First-principles data

| Formula | Space group | System | Theory | Remark | Result |
|---|---|---|---|---|---|
| cubic zinc-blende ZnO with 16.7% of the cations substituted by Li and 16.7% by Ga | - | zero pressure, one Zn32Li8Ga8O48 SQS | r2SCAN+rVV10 | - | O effective coordination number 3.9; mean bond length at O sites 1.937 Å |
| a-In–Ga–Zn–O with cation ratio In:Ga:Zn = 3:1:1 | - | O atom (neighbours Ga at 1.90 Å (which has 4 O), In at 2.15 Å (5 O), In at 2.32 Å (6 O), In at 2.32 Å (6 O); 2.04 Å from the defect) at an O vacancy (charge +2; the missing O was bonded to 2 In and 1 Ga; nearest metals Ga at 1.8 Å, In at 2.0 Å, In at 2.5 Å, In at 3.4 Å and Zn at 3.5 Å), spectrum broadened by 1 eV, photon energies calibrated using the experimental ZnO peak | r2SCAN with a full core hole | such values missed their lab check; a learned potential made the glass; includes a lasting rearrangement of the glass | onset energy of the oxygen K-edge NEXAFS spectrum at the 0.25 Mb level 531.93 eV; O K-edge absorption centroid position in the 528–548 eV window 538.30 eV; O K-edge XANES peak energy (peak 1 of 3) 534.0 eV; O K-edge photoabsorption peak location (no. 2 of 3) 538.8 eV; O K-edge photoabsorption peak location (no. 3 of 3) 544.2 eV |
| the reaction Si2H6* → SiH3SiH2* + H* on Si-terminated NbSi2(10-12) precovered with 7.8 CH3 per nm² | - | 1.53 nm² cell | harmonic transition-state theory on optB88-vdW//rev-vdW-DF2 | the same calculation in rev-vdW-DF2 missed its lab check on clean surfaces' barriers; the surface itself rearranges; the layer rearranges into a higher form than its reference, and a lower one may exist; may include a further rebuilding of the surface; any barrier to entering the layer is left out; only an estimate, as no saddle converged | log10 γ (reaction probability per gas-phase collision with the surface, no blocking by the layer, 300 °C) -4.6 |
| bare RuO2(110) | - | ordered monolayer of the carboxylic acid C9H18O2 (R-COOH → RCOO* + H*, R = octyl, H* on a surface anion), 2.55 molecules per nm², 1 per cell | optB88-vdW on rev-vdW-DF2 geometries | this kind of calculation missed its lab check; r2SCAN+rVV10's magnetism here may be an artefact; such changes were mostly too negative; noisy by about 0.05 eV; without spin, though the layer may be magnetic | Φ_coated − Φ_uncoated -1.05 eV |
| In-Zn-O in the amorphous phase (In:Zn at. ratio 1:3) | - | In atom (bonded to 6 O; 3.07 Å from the defect) at interstitial H (charge +1; as a hydroxyl; nearest metals Zn at 2.4 Å, Zn at 2.4 Å, Zn at 2.6 Å, Zn at 2.6 Å and In at 2.6 Å) | DFT-r2SCAN | not checked against measurements; a learned potential made the glass; without the cell's charged background, about 0.2 eV higher per unit of positive charge; with the core hole its sign may differ | initial-state contribution to the In 1s binding energy shift from the average over In atoms in the defect-free film 0.19 eV; change in the atom's initial-state In 1s binding energy on introducing the defect -0.02 eV |
| InGaZnO4 (amorphous, low density, 5.24 g/cm³) | - | Ga atom (bonded to 4 O; 3.74 Å from the defect) at interstitial H (charge -1; as a hydroxyl; nearest metals Zn at 2.6 Å, In at 2.7 Å, Ga at 3.4 Å, Ga at 3.5 Å and Zn at 3.6 Å) | LAK on r2SCAN geometries | such values missed their lab check; a learned potential made the glass; metals trap two of the electrons, and in HSE06 such forms are almost never as stable as charge +1; includes a lasting rearrangement of the glass; the sign means little, as η is near 1 | nuclear quadrupole coupling constant C_Q of ⁷¹Ga 14.4 MHz |
| gaseous CoCp(CO) | - | name: carbonyl(cyclopentadienyl)cobalt | binary-encounter-Bethe (BEB) theory on G0W0 levels//ωB97X-D3(BJ) | not checked against measurements | total electron-impact ionization cross section at 8 eV 0.0441 Å²; total electron-impact ionization cross section at 10 eV 0.664 Å²; total electron-impact ionization cross section at 12 eV 1.49 Å²; total electron-impact ionization cross section at 15 eV 3.10 Å²; total electron-impact ionization cross section at 20 eV 6.58 Å²; total electron-impact ionization cross section at 30 eV 12.1 Å² |
| hydroxylated (101) face of α-cristobalite SiO2 with 4.9 OH nm⁻² present as single silanols | - | band of the O-H stretch of weakly hydrogen-bonded OH bonded to Si (the lower in wavenumber of 2 such; 3 modes per cell) at the reacting site before the step O-SiMe3* + Al2Me6 → O-Al2Me5* + SiMe4 (earlier: SiMe3(NMe2) binds at O-H and loses NMe2 as HNMe2), cell area 1.6 nm² | DFT-PBEsol | not checked against measurements; rough, from few k-points | in-plane infrared intensity I_x + I_y per cell 1600 km/mol |
| adsorption system of CF on hydroxylated TiO2(001) (anatase), 4.7 terminal OH nm^-2 | - | molecular adsorption, coverage 0.78 nm⁻² | r2SCAN+rVV10 | a self-trapped state could be lower; the gap nearly closes, so it's sensitive to the cell and method; the real surface's reconstruction is left out; at best metastable, as a reacted form is lower in r2SCAN+rVV10; a bond of the surface opens | net QTAIM charge of the adsorbate 0.64 e; adsorption-induced vacuum level shift -0.47 eV; absolute net spin population of the adsorbate from Hirshfeld analysis 0.00 μB |
| gas-phase reaction SnCl4 + PH3 → Sn(PH2)Cl3 + HCl | - | - | transition-state theory with Eckart tunneling on PW6B95-D3(BJ)//ωB97X-D3(BJ) | the same calculation in ωB97M-V missed its lab check on rates | log₁₀ of the rate coefficient in cm³ molecule⁻¹ s⁻¹ at 100 °C in the high-pressure limit -28.1; log₁₀ of the rate coefficient in cm³ molecule⁻¹ s⁻¹ at 200 °C in the high-pressure limit -24.9; log₁₀ of the rate coefficient in cm³ molecule⁻¹ s⁻¹ at 300 °C in the high-pressure limit -22.7; log₁₀ of the rate coefficient in cm³ molecule⁻¹ s⁻¹ at 400 °C in the high-pressure limit -21.1 |
| gas-phase dissociative ionization e⁻ + SeH(NHtBu) → Se(NHtBu)⁺ + H + 2 e⁻ | - | - | ωB97M-V//ωB97X-D3(BJ) | not checked against measurements | thermodynamic threshold (T = 0 K) 10.49 eV |
| Ca-substituted polar orthorhombic Hf0.5Zr0.5O2 with Ca on 6.25% of cation sites and 3.12% of the O sites vacant to compensate it | - | biaxially strained (+2%) (111) film, single Hf15Zr15Ca2O62 SQS, coherent polarization reversal by exchange of the polar and nonpolar spacer layers | r2SCAN+rVV10 | this method missed its lab check; real films switch at far lower fields | intrinsic switching field from the maximum slope of the energy path, forward 5.8 MV/cm; backward intrinsic coercive field (maximum-slope estimate from the switching path) 3.0 MV/cm |
| NiSi2 | #225 | O bound to the Ni vacancy | DFT-r2SCAN | not checked against measurements | base-10 logarithm of the number of vacancies per host atom needed to bind half of the oxygen atoms at 100 °C -15.5; base-10 logarithm of the number of vacancies per host atom needed to bind half of the oxygen atoms at 400 °C -8.8; base-10 logarithm of the number of vacancies per host atom needed to bind half of the oxygen atoms at 800 °C -5.8 |
| ZrN | #225 | decohesion between adjacent (210) planes, interlayer spacing 1.03 Å at the cut, mixed Zr/N termination on both faces | RPBE on rescaled r2SCAN geometries | not checked against measurements | relaxed cleavage energy (sum over both faces, 1×1 cell) 3.64 J/m²; unrelaxed work of separation (both surfaces combined) 4.39 J/m²; peak cohesive stress in unrelaxed cleavage, approximated by the stress at r2SCAN's peak-stress opening 31.5 GPa |
| C | #227 | substitutional Pd atom, charge -1, spin 3/2, about Td symmetry, nucleus: C with 4 C at 1.54 to 1.56 Å, 2.96 Å from the atom with the most spin, mean of 12 alike | PBEsol on HSE06 geometries | - | A_iso(¹³C) 3.65 MHz; anisotropic ¹³C HFC A_aniso (A∥ = A_iso + 2A_aniso) -0.37 MHz; site spin magnetisation (Voronoi-cell integration) 0.017 electrons |
| CCCH2O adsorbed on Ir(100) | - | - | RPBE//rev-vdW-DF2 | the same calculation in rev-vdW-DF2 missed its lab check | formation energy relative to CH4(g), H2O(g) and H2(g) 4.81 eV |
| fluorinated rutile GeO2(110), with 5.6 terminal F and 5.6 bridging F per nm² | - | recoil ejection of GeF from the surface, kick along the outward normal to the group GeF as a whole with ligands that it shared with its neighbours, which has 4 Ge-O, 1 Ge-F and 1 F-Ge bonds to the surface and whose Ge lies 1.96 Å below the highest atom, 1.07 nm² cell at 0 K, one trajectory after a recoil of 18.0 eV | r2SCAN molecular dynamics | - | GeF2 exit angle relative to the normal as it clears the surface 12 °; translational kinetic energy of GeF2 parallel to the surface at the moment of escape 0.11 eV; ro-vibrational KE of GeF2 upon detachment from the surface 0.85 eV; slab kinetic energy as GeF2 clears the surface 2.70 eV; maximum substrate atom displacement at the moment of GeF2 escape 0.41 Å |
| gas-phase dissociative ionization e⁻ + Se(NEtMe)2 → Se(NEtMe)⁺ + NEtMe + 2 e⁻ | - | - | ωB97M-V//ωB97X-D3(BJ) | not checked against measurements | thermodynamic threshold (T = 0 K) 9.36 eV |
| C on O's site with added H near the interface of amorphous Al2O3 on amorphous InGaZn4O7 | - | 1.9 Å into the amorphous InGaZn4O7 from interface 1 | DFT-HSE06 | one site in one model | net magnetic moment (spin only) in charge state -1 0.00 μB |
| amorphous In-Zn oxide (In:Zn = 1:1) | - | O atom (bonded to 2 In and 2 Zn; 3.39 Å from the defect) at an O vacancy with one H 3.6 Å away (charge -1; as H on metal; the missing O was bonded to 1 In and 3 Zn; the metals nearest to the vacant site are In at 2.0 Å, Zn at 2.1 Å, In at 2.4 Å, In at 2.6 Å and Zn at 3.1 Å) | DFT-r2SCAN | such values missed their lab check; a learned potential made the glass; it may ionize in a larger cell; metals trap two of the electrons, and in HSE06 such forms are almost never as stable as charge +1 | ¹⁷O quadrupolar coupling constant C_Q -3.59 MHz; η_Q 0.31 |
| 4H-SiC | - | C on the Si site paired with substitutional Cl on the C site, 4H polytype, charge +2, spin 1/2, on the hexagonal site of Si and the quasi-cubic site of C, about Cs symmetry, nucleus: Si with 4 C at 1.87 to 1.91 Å, 2.61 Å from the atom with the most spin, mean of 2 alike | PBEsol on HSE06 geometries | - | site spin magnetisation (Voronoi-cell integration) 0.038 electrons |
| wurtzite BeO with 41.7% Zn on the cation sublattice | - | no applied stress, one quasirandom Be28Zn20O48 supercell, single-domain homogeneous reversal by way of the h-BN-type structure | HSE06 on r2SCAN+rVV10 geometries | not checked against measurements | ΔE_sw (switching barrier) 236.4 meV per formula unit |
| reactant complex of the gas-phase reaction Ti(N(CH3)2)4 + cyclo[NHSiH2NHSiH2] → Ti(NHSiH2NHSiH2N(CH3)2)(N(CH3)2)3 | - | singlet; second reactant: a molecular model of a silazane ring of two Si; surface modeled: silicon nitride | r2SCAN-D4//ωB97X-D3(BJ) | not checked against measurements; a structure keeps a stray imaginary mode | H − H(separated reactants) at 298 K -32.0 kJ/mol |
| hexagonal La2O3 | #164 | substitutional Al on the La site paired with substitutional Y on the La site, charge -1, spin 1/2, about Cs symmetry, nucleus: La with 7 O at 2.41 to 2.94 Å, 3.64 Å from the atom with the most spin, mean of 2 alike | DFT-HSE06 | the isotropic part lacks core polarization | A_iso(¹³⁹La) 15.6 MHz; anisotropic ¹³⁹La hyperfine coupling constant b (A∥ = a + 2b) 8.08 MHz |